formula & space group & system & method & remark & result \\
\hline
CoHfRuSc & P4mm & - & DFT (r2SCAN) & doubtful & maximum spin magnetic moment on a single atom 1.167 Bohr magnetons \\
Hg$_4$Mg$_2$MnTe$_8$Zn & I$\bar{4}$2m & - & hybrid DFT (HSE06) & - & maximum spin magnetic moment on a single atom 4.640 Bohr magnetons; mixing enthalpy with respect to P$\bar{4}$m2 MgHg$_2$ZnTe$_4$ and P$\bar{4}$m2 MgHg$_2$MnTe$_4$ -0.919 meV atom⁻¹ \\
Ni$_4$O$_5$Zn & - & film with its surfaces parallel to the (001) planes, slab thickness ca. 7 Å, Miller indices {110} in the underlying cubic lattice, Mn substitution at the outermost Ni positions & hybrid DFT (HSE06) & - & maximum spin magnetic moment on a single atom 4.244 Bohr magnetons \\
MnPtSe$_4$ & C2/m & - & rev-vdW-DF2+U & not the ground state & maximum spin magnetic moment on a single atom 3.966 Bohr magnetons \\